Compound; Theory; Remark; Standard deviation over sites of the Fermi level, counted upwards from the conduction band minimum, at which the ion takes two electrons and parts into a neutral O vacancy and a distant ion (charge +1) [eV]
fluorine substituting for oxygen in amorphous indium gallium zinc oxide (In:Ga:Zn = 2:3:1); HISS; "a learned potential made the glass; not checked against measurements; some of the neutral vacancies are shallow in r2SCAN, and may ionise in a larger cell"; 0.31